Simulation summary

Formula & Case & Method & Remark & Result \\
\hline
rutile TiO2 & (100) film clamped to the lattice of IrO2, space group Pnn2 & GGA-PBEsol & not checked against measurements & lowest zone-center optical phonon frequency of the 24-atom cell without LO-TO splitting 70 cm^-1; highest Γ-point optical phonon frequency (24-atom cell, without LO-TO splitting) 842 cm^-1 \\
rutile TiO2 with 2 Al for Ti and 1 O vacancy in 16 formula units & lowest arrangement found, (101) film clamped to the lattice of MoO2, space group P1 & GGA-PBEsol & not checked against measurements; the rutile cell can't hold a distortion that may lower it; for one orientation of the dopants & lowest zone-center optical phonon frequency of the 47-atom cell without LO-TO splitting 49 cm^-1; highest Γ-point optical phonon frequency (47-atom cell, without LO-TO splitting) 853 cm^-1 \\
anatase TiO$_{2}$ supercell of 8 formula units with 1 Ga and 1 P substituting for Ti & most stable arrangement identified, P1 cell fully relaxed at 0 GPa & GGA-PBEsol & not checked against measurements & lowest zone-center optical phonon frequency of the 24-atom cell without LO-TO splitting 46 cm^-1; highest Γ-point optical phonon frequency (24-atom cell, without LO-TO splitting) 1056 cm^-1 \\
cell of 16 MgO formula units in the NaCl structure with 8 Ca substituting for Mg & one SQS supercell relaxed to zero stress, P1 symmetry & GGA-PBEsol & not checked against measurements & lowest zone-center optical phonon frequency of the 32-atom cell without LO-TO splitting 79 cm^-1; highest Γ-point optical phonon frequency (32-atom cell, without LO-TO splitting) 575 cm^-1 \\
Hf-doped rutile TiO$_{2}$ (4 Hf replacing Ti in 8 formula units) & SQS, no configurational averaging, zero stress, space group: Cm & GGA-PBEsol & not checked against measurements & lowest zone-center optical phonon frequency of the 24-atom cell without LO-TO splitting 58 cm^-1; highest Γ-point optical phonon frequency (24-atom cell, without LO-TO splitting) 808 cm^-1 \\
rutile-structured TiO$_{2}$ with Be-for-Ti and F-for-O substitutions (1 and 2, respectively, per 8-f.u. supercell) & minimum-energy configuration among those examined, no residual stress, sp. gr. Cm & GGA-PBEsol & not checked against measurements & lowest zone-center optical phonon frequency of the 24-atom cell without LO-TO splitting 72 cm^-1; highest Γ-point optical phonon frequency (24-atom cell, without LO-TO splitting) 919 cm^-1 \\
rutile TiO$_{2}$ & C2 phase, (111) film, biaxial strain of +0.5% & GGA-PBEsol & not checked against measurements; its symmetry isn't settled & lowest zone-center optical phonon frequency of the 24-atom cell without LO-TO splitting 16 cm^-1; highest Γ-point optical phonon frequency (24-atom cell, without LO-TO splitting) 789 cm^-1 \\
perovskite CaTiO$_{3}$:Ge (1 Ge_Ti per 8 f.u.) & fully relaxed, space group P$\bar{1}$ & GGA-PBEsol & not checked against measurements & lowest zone-center optical phonon frequency of the 40-atom cell without LO-TO splitting 63 cm^-1; highest Γ-point optical phonon frequency (40-atom cell, without LO-TO splitting) 800 cm^-1 \\
TiO$_{2}$:La (rutile, 2 La_Ti + 1 V_O in 8 f.u.) & most stable configuration found, (110)-oriented film pseudomorphic on SnO$_{2}$, P1 symmetry & GGA-PBEsol & not checked against measurements; the rutile cell is probably only metastable; the rutile cell is partly reconstructed; for one orientation of the dopants & lowest zone-center optical phonon frequency of the 23-atom cell without LO-TO splitting 65 cm^-1; highest Γ-point optical phonon frequency (23-atom cell, without LO-TO splitting) 871 cm^-1 \\
Sc-substituted perovskite SrTiO$_{3}$ (1 Sc_Ti + 1 H_i per 8 f.u.) & most stable arrangement identified, P1 cell fully relaxed at 0 GPa & GGA-PBEsol & not checked against measurements; its symmetry isn't settled & lowest zone-center optical phonon frequency of the 41-atom cell without LO-TO splitting 27 cm^-1; highest Γ-point optical phonon frequency (41-atom cell, without LO-TO splitting) 2951 cm^-1 \\
rutile TiO$_{2}$ codoped with 1 Ba_Ti and 2 Ta_Ti per 16 f.u. & most stable arrangement identified, P1 cell fully relaxed at 0 GPa & GGA-PBEsol & not checked against measurements; the rutile cell is partly reconstructed; the rutile cell can't hold a distortion that may lower it & lowest zone-center optical phonon frequency of the 48-atom cell without LO-TO splitting 42 cm^-1; highest Γ-point optical phonon frequency (48-atom cell, without LO-TO splitting) 845 cm^-1 \\
LaAlO$_{3}$ with the perovskite structure & -2% biaxially strained (110) film, Imma structure & GGA-PBEsol & not checked against measurements & lowest zone-center optical phonon frequency of the 20-atom cell without LO-TO splitting 72 cm^-1; highest Γ-point optical phonon frequency (20-atom cell, without LO-TO splitting) 781 cm^-1 \\
TiO$_{2}$ (anatase, 8 f.u. cell, 4 Zr in place of Ti) & one SQS supercell relaxed to zero stress, P21 symmetry & GGA-PBEsol & not checked against measurements & lowest zone-center optical phonon frequency of the 24-atom cell without LO-TO splitting 42 cm^-1; highest Γ-point optical phonon frequency (24-atom cell, without LO-TO splitting) 824 cm^-1 \\
TiO$_{2}$:Al (rutile, 2 Al_Ti + 1 V_O in 16 f.u.) & (110) film, biaxial strain ε = 0%, minimum-energy configuration among those sampled, Cm space group & GGA-PBEsol & not checked against measurements; for one orientation of the dopants & lowest zone-center optical phonon frequency of the 47-atom cell without LO-TO splitting 65 cm^-1; highest Γ-point optical phonon frequency (47-atom cell, without LO-TO splitting) 883 cm^-1 \\
rutile TiO2 with 2 Y for Ti and 2 interstitial H in 8 formula units & lowest arrangement found, stress-free, space group Ima2 & GGA-PBEsol & not checked against measurements & lowest zone-center optical phonon frequency of the 26-atom cell without LO-TO splitting 51 cm^-1; highest Γ-point optical phonon frequency (26-atom cell, without LO-TO splitting) 3493 cm^-1 \\
perovskite SrTiO3 with 2 Ca for Sr in 8 formula units & one quasi-random cell, stress-free, space group Pmm2 & GGA-PBEsol & not checked against measurements & lowest zone-center optical phonon frequency of the 40-atom cell without LO-TO splitting 51 cm^-1; highest Γ-point optical phonon frequency (40-atom cell, without LO-TO splitting) 815 cm^-1 \\
rutile TiO2 with 1 La for Ti and 1 interstitial H in 16 formula units & lowest arrangement found, stress-free, space group P1 & GGA-PBEsol & not checked against measurements; the rutile cell is partly reconstructed; the rutile cell can't hold a distortion that may lower it & lowest zone-center optical phonon frequency of the 49-atom cell without LO-TO splitting 43 cm^-1; highest Γ-point optical phonon frequency (49-atom cell, without LO-TO splitting) 3147 cm^-1 \\
MgO in the B1 (NaCl) phase & (111)-oriented film under +1% biaxial strain, space group R$\bar{3}$m & GGA-PBEsol & not checked against measurements & lowest zone-center optical phonon frequency of the 16-atom cell without LO-TO splitting 262 cm^-1; highest Γ-point optical phonon frequency (16-atom cell, without LO-TO splitting) 550 cm^-1 \\
perovskite SrTiO3 with 1 Mg for Sr in 4 formula units & stress-free, space group Pm & GGA-PBEsol & not checked against measurements & lowest zone-center optical phonon frequency of the 20-atom cell without LO-TO splitting 69 cm^-1; highest Γ-point optical phonon frequency (20-atom cell, without LO-TO splitting) 811 cm^-1 \\
rutile-structured TiO$_{2}$ with Al-for-Ti and F-for-O substitutions (2 and 2, respectively, per 8-f.u. supercell) & minimum-energy configuration among those examined, no residual stress, sp. gr. Cm & GGA-PBEsol & not checked against measurements & lowest zone-center optical phonon frequency of the 24-atom cell without LO-TO splitting 96 cm^-1; highest Γ-point optical phonon frequency (24-atom cell, without LO-TO splitting) 815 cm^-1 \\
perovskite CaTiO3 with 3 Y for Ca and 3 Al for Ti in 8 formula units & one quasi-random cell, stress-free, space group P1 & GGA-PBEsol & not checked against measurements & lowest zone-center optical phonon frequency of the 40-atom cell without LO-TO splitting 95 cm^-1; highest Γ-point optical phonon frequency (40-atom cell, without LO-TO splitting) 784 cm^-1 \\
perovskite SrTiO$_{3}$:Ba (4 Ba_Sr per 8 f.u.) & one quasi-random cell, (001) film at +1% biaxial strain, space group Ama2 & GGA-PBEsol & not checked against measurements; for one orientation of the dopants & lowest zone-center optical phonon frequency of the 40-atom cell without LO-TO splitting 82 cm^-1; highest Γ-point optical phonon frequency (40-atom cell, without LO-TO splitting) 794 cm^-1 \\
Ruddlesden–Popper (RP) compound Sr$_{3}$Ti$_{2}$O$_{7}$ & (001) film clamped to the lattice of SrVO3, space group Ccce & GGA-PBEsol & not checked against measurements & lowest zone-center optical phonon frequency of the 24-atom cell without LO-TO splitting 86 cm^-1; highest Γ-point optical phonon frequency (24-atom cell, without LO-TO splitting) 854 cm^-1 \\
8-formula-unit CaTiO$_{3}$ perovskite supercell with 4 La substituted for Ca and 4 Ga for Ti & one SQS supercell relaxed to zero stress, P1 symmetry & GGA-PBEsol & not checked against measurements & lowest zone-center optical phonon frequency of the 40-atom cell without LO-TO splitting 70 cm^-1; highest Γ-point optical phonon frequency (40-atom cell, without LO-TO splitting) 768 cm^-1 \\
(In, Cl) co-doped anatase TiO$_{2}$ (1 In_Ti + 1 Cl_O in 8 f.u.) & minimum-energy configuration among those examined, no residual stress, sp. gr. Cm & GGA-PBEsol & not checked against measurements; functionals give different forms of the anatase cell; its symmetry isn't settled & lowest zone-center optical phonon frequency of the 24-atom cell without LO-TO splitting 18 cm^-1; highest Γ-point optical phonon frequency (24-atom cell, without LO-TO splitting) 826 cm^-1 \\
4-formula-unit SrTiO$_{3}$ perovskite supercell with 1 Ta substituted for Ti and 1 N for O & most stable arrangement identified, P4 cell fully relaxed at 0 GPa & GGA-PBEsol & not checked against measurements & lowest zone-center optical phonon frequency of the 20-atom cell without LO-TO splitting 64 cm^-1; highest Γ-point optical phonon frequency (20-atom cell, without LO-TO splitting) 895 cm^-1 \\
rutile-structured TiO$_{2}$ with V-for-Ti and N-for-O substitutions (1 and 1, respectively, per 8-f.u. supercell) & minimum-energy configuration among those examined, no residual stress, sp. gr. Cm & GGA-PBEsol & not checked against measurements & lowest zone-center optical phonon frequency of the 24-atom cell without LO-TO splitting 62 cm^-1; highest Γ-point optical phonon frequency (24-atom cell, without LO-TO splitting) 959 cm^-1 \\
anatase TiO$_{2}$ supercell of 8 formula units with 2 Ti replaced by Ga and 2 Li added interstitially & most stable ordering identified (P$\bar{1}$), optimized at zero stress & GGA-PBEsol & not checked against measurements & lowest zone-center optical phonon frequency of the 26-atom cell without LO-TO splitting 38 cm^-1; highest Γ-point optical phonon frequency (26-atom cell, without LO-TO splitting) 780 cm^-1 \\
Ruddlesden–Popper (RP) compound Sr$_{2}$TiO$_{4}$ & (001) film coherently strained to SrVO$_{3}$, space group I4/mmm & GGA-PBEsol & not checked against measurements & lowest zone-center optical phonon frequency of the 28-atom cell without LO-TO splitting 74 cm^-1; highest Γ-point optical phonon frequency (28-atom cell, without LO-TO splitting) 866 cm^-1 \\
perovskite CaTiO$_{3}$:Hf (3 Hf_Ti per 8 f.u.) & one SQS supercell relaxed to zero stress, P1 symmetry & GGA-PBEsol & not checked against measurements & lowest zone-center optical phonon frequency of the 40-atom cell without LO-TO splitting 81 cm^-1; highest Γ-point optical phonon frequency (40-atom cell, without LO-TO splitting) 817 cm^-1 \\
rutile-structured TiO$_{2}$ with Mg-for-Ti and F-for-O substitutions (1 and 2, respectively, per 16-f.u. supercell) & minimum-energy configuration among those examined, no residual stress, sp. gr. Cm & GGA-PBEsol & not checked against measurements & lowest zone-center optical phonon frequency of the 48-atom cell without LO-TO splitting 37 cm^-1; highest Γ-point optical phonon frequency (48-atom cell, without LO-TO splitting) 809 cm^-1 \\
LaScO$_{3}$ with the perovskite structure & 0% biaxial strain in the (001) film plane, Pnma symmetry & GGA-PBEsol & not checked against measurements & lowest zone-center optical phonon frequency of the 20-atom cell without LO-TO splitting 90 cm^-1; highest Γ-point optical phonon frequency (20-atom cell, without LO-TO splitting) 660 cm^-1 \\